Simulation summary

formula & space group & functional & remark & energy relative to the ordered P21/m structure [meV per atom] \\
\hline
monoclinic AgAuS & C2/c, No. 15 & PBEsol+D3(BJ) & doubtful: it includes the strain energy of another functional's geometry & 4.738 \\
orthorhombic Mo2SSe3 & Pmm2, No. 25 & r2SCAN+rVV10 & doubtful: it includes the strain energy of another functional's geometry & 0.670 \\